BeFeF5 (No. 15); r2SCAN+U; volume: 12.8 Å^3/atom